Formula, Space group, Case, Method, Remark, Result
Cs2Br2Cl3F, P3m1, -, DFT-r2SCAN, -, volume 45.3 Å3/atom
nevskite (BiSe), P-3m1, "Cd substituting for Bi (site 2 of 3), 1 out of 18", DFT (LDA), doubtful, net spin magnetisation per cell 0.305 μ_B; maximum spin magnetic moment on a single atom 0.039 μ_B